{"compound": "KAg3TeSe", "space_group": "P-1", "method": "r2SCAN+rVV10", "volume [Å³ per atom]": 25.5}